| formula | space group | system | method | computed electronic band gap [eV] | lab value |
|---|---|---|---|---|---|
| Nb6IrPt | Pm-3 | - | vdW-DF3-opt1 | 0.0 | - |
| HfVGa | Imma | - | HISS | 0.0 | - |
| Sn2S2SeTe | Pm | - | HSE06+D3(BJ) | 0.5 | - |
| KAlGe | P-6m2 | - | HSE06 | 0.6 | - |
| Cs2CdH4 | I4/mmm | - | AM05 | 1.7 | - |
| Ru4Al3Ge | Pmmm | - | HISS+SOC | 0.0 | - |
| RaMgPH | P3m1 | biaxially strained by +0.5% in the (0001) plane | HSEsol | 2.6 | - |
| LaTeF | P6_3/mmc | - | HSE06 | 1.7 | - |
| Au3Ag | Pmm2 | - | HISS | 0.0 | - |
| Be2Ge2PAs3 | C2 | - | HSE06 | 1.3 | - |
| YInSc2Al2N6 | Cm | +1.5% shear strain between [001] and [010] | DD-RSH-CAM | 2.5 | - |
| disilver selenide (Ag2Se) | Cmcm | - | HSE06 | 1.4 | Ag2Se (β): band gap = 0.07 eV |
| Ba2SrO3 | P-3m1 | - | r2SCAN0 | 4.7 | - |
| TaNiSi | C2/m | - | LDA | 0.0 | - |
| Ca2Sn3As | Cm | - | HISS | 0.0 | - |
| WV2C2Si | P6_3/mmc | at the lattice parameters of WTi2C2Si | HSE06 | 0.0 | - |